r²SCAN run on BeAl2GeAs4 (space group I-42m), (1 0 2) facet finished: surface energy = 0.9 J/m^2
r²SCAN run on Fe3Al3Si2 (space group P1), (0 1 -1) facet finished: surface energy = 1.8 J/m^2